compound	symmetry	system	functional	remark	γ_surf [J/m^2]
ZrPS	P4/nmm, no. 129	(100) face, 8.9 Å film	PBEsol	-	1.28
V3Ir	Fm-3m	(110) surface, 6.3 Å film	GAM	doubtful: it includes the strain energy of another functional's geometry	3.22